Computed values

compound  symmetry  system  theory  result  experimental value
HfGeBr₄Cl₂  P1  -  Meep, on r2SCAN with the gap of HSE06  ER of the wire-grid polarizer (WGP) at 193 nm 39.5 dB; 193 nm transmittance as a wire-grid polarizer 29 %  -
ScPtAl intermetallic  Pnma  (100) face  r2SCAN  surface energy σ 1.60 J m⁻²  -
Ca₂VO₄(O₂)  P2₁/c  -  r2SCAN+U  K0 73 GPa  -
HfTi₂GeO₈  C2  -  r2SCAN  hydrostatic piezoelectric coefficient dh 0.6 pC/N; minimum principal converse piezoelectric coefficient d with the field along the polar axis -4.7 pC/N; largest shear component of the piezoelectric tensor dij 36.3 pC/N; maximum thickness-shear mode (TSM) coupling k² 7.5 %  -
palladium copper germanide (PdCuGe)  P6̄2m  (303̄2) face  r2SCAN  surface energy σ 0.90 J m⁻²  -
scandium oxide (Sc₂O₃)  R3̄c  temperature: 300  Boltzmann equation in the hybrid HSE06  mean phonon thermal conductivity at 300 K from Boltzmann transport with the HSE06 hybrid functional 15.78 W/m-K; phonon thermal conductivity κph in the direction where it is lowest, from the Boltzmann equation with HSE06 at 300 K 15.77 W/m-K; κL,max/κL,min at 300 K (HSE06, BTE) 1.00; avg. phonon linewidth/frequency (300 K, BTE, HSE06) 1.39 %; relative coherence contribution to the lattice thermal conductivity at 300 K (BTE, HSE06) 3.12 %  Sc2O3 (bixbyite, Ia-3): thermal conductivity = 16.5 W/(m K) (303 K, undoped)
KBa₃Bi₃SnO₁₂  R3̄m  -  r2SCAN+rVV10  lowest of the three principal plasma energies 2.08 eV; Ep,mid/Ep,max of the three principal plasma energies 0.78; α_sol (flat surface) 70 %; visible light transmission (VLT) at 200 nm film thickness 16 %; plasmonic quality factor −ε1/ε2 at 555 nm 0.00; reflectance at 555 nm 10 %  -
CaAu₂ intermetallic  Imma  (031) face  PBEsol  electron work function 3.30 eV  -
aluminum iridium oxide (Al₂IrO₆)  P4₂/mnm  -  r2SCAN  mass per unit volume 6.67 g/cm3; ΔE vs. competing phases 42 meV/atom; cohesive energy 5.62 eV atom⁻¹; Fermi-level density of states 0.13 per eV per atom  -
tantalum vanadium oxide (Ta₃VO₈)  Cmmm  -  r2SCAN  theoretical minimum direct energy gap 0.38 eV  -
KHg2NbMo2Te2Se4  Cm  -  r2SCAN+rVV10  volume 25.3 Å^3/atom  -
scandium tantalum sulfide (ScTa₃S₆)  P6₃/mcm  -  HSE06  theoretical minimum direct energy gap 0.91 eV; mass per unit volume 6.98 g/cm3; ΔE vs. competing phases -51 meV/atom  -
yttrium thorium nitride (YThN₂)  I4₁/amd  spin-orbit: if heavy  the Boltzmann equation for a metal (on r2SCAN's electron-phonon coupling, with PBEsol's spin-orbit correction)  resistivity due to phonon scattering at 300 K, calculated with the r2SCAN functional and any correction for spin-orbit interaction 14.29 micro-ohm cm; r2SCAN electron-phonon resistivity at 300 K in the lowest-resistivity direction, including any SOC correction 13.99 micro-ohm cm; maximum-to-minimum directional resistivity ratio from r2SCAN with any spin-orbit coupling correction 1.07; electronic mean free path ℓ at T = 300 K from r²SCAN, with any spin–orbit coupling correction included 9.6 nm; Drude scattering time τ at 300 K 10.8 fs; r2SCAN resistivity of a square wire of width 8 nm at 300 K, including any spin-orbit correction 27.7 micro-ohm cm  -
PbGa2Al2O7  C2/c  temperature: 300  r2SCAN  phonon thermal conductivity κph in the direction where it is highest, from the Boltzmann equation with r2SCAN at 300 K 6.02 W/m-K; directionally averaged lattice thermal conductivity κl at 300 K for a monoisotopic composition (Peierls–Boltzmann equation, r2SCAN) 3.94 W/m-K; 4ph scattering rate Γ_4ph normalised by the total rate for heat-carrying modes at 300 K (BTE with r2SCAN force constants) 11.0 %; phonon mean free path at 50% cumulative lattice thermal conductivity at 300 K (BTE, r2SCAN) 25.6 nm; κ_lat along the a axis at 300 K from the phonon Boltzmann equation in r2SCAN 3.00 W/m-K; lattice thermal conductivity along the b axis at 300 K (BTE, r2SCAN) 2.83 W/m-K  -
Ag₂AuGe₅P₆  I4̄2m  -  HSE06  theoretical band gap 0.85 eV  -
Ag₂GeO₃  P1̄  -  r2SCAN  shear elastic modulus 20 GPa; Young's modulus 55 GPa  -